Simulation summary

At the TASK level, interstitial O near the interface of amorphous HfO2 on amorphous In3GaZn2O8 (0.5 Å into the amorphous In3GaZn2O8 from interface 2, bonded to 1 Hf + 1 O + 2 Zn at charge 0, bonded to 2 Hf + 1 Zn at charge -2) (remark: one site in one model; a metastable level in HSE06; the glass itself may hold the carrier; includes a wider rearrangement of the stack; the defect moves or rebonds away from this site; the same calculation in HSE06 missed its lab check) shows a transition level above valence band of amorphous In3GaZn2O8 (0/-1) of 1.07 eV and a transition level above valence band of amorphous In3GaZn2O8 (-1/-2) of 0.25 eV.